{"compound": "OH-terminated Si(111) (one OH per surface Si atom)", "system": "band of the O-H stretch of hydrogen-bonded OH bonded to Si (one mode per cell) at the reacting site after the step O-H* + HfCl4 → O-HfCl3* + HCl, slab model with a cell area of 1.2 nm²", "method": "r²SCAN+rVV10", "remark": "not checked against measurements; an idealized termination; the product may have lower forms", "IR intensity per cell from the dynamic dipole normal to the surface [km/mol]": 100}
{"compound": "adsorbate-free Mo(110)", "system": "band of the C-O stretch of O bonded to C and two Mo (the lower in wavenumber of 2 such; one mode per cell) at the reacting site after the step W(CO)6 → W(CO)5* + CO*, slab model with a cell area of 1.1 nm²", "method": "PBEsol", "remark": "not checked against measurements; the product may have lower forms", "IR intensity per cell from the dynamic dipole normal to the surface [km/mol]": 0.9}
{"compound": "α-cristobalite SiO₂(101) surface with 4.9 single silanol groups per nm²", "system": "band of the O-H stretch of hydrogen-bonded OH bonded to Si (one mode per cell) at the reacting site before the step O-Hf(OMe)3* → O-HfH(OMe)2* + H2C=O (earlier: Hf(OMe)4 monomer binds at O-H and loses OMe as MeOH), slab model with a cell area of 1.6 nm²", "method": "PBEsol", "remark": "not checked against measurements; rough, from few k-points", "IIR per cell (in-plane, x + y) [km/mol]": 1300}
{"compound": "β-Si3N4(0001) with 6.0 NH2 and 6.0 NH per nm²", "system": "band of the umbrella of CH3 bonded to C (one mode per cell) at the reacting site after the step N-H* + Si(nPr)(OMe)3 → N-Si(nPr)(OMe)2* + MeOH, 1.5 nm² cell", "method": "r²SCAN+rVV10", "remark": "not checked against measurements; the product may have lower forms", "IR intensity per cell from the dynamic dipole normal to the surface [km/mol]": 1.4}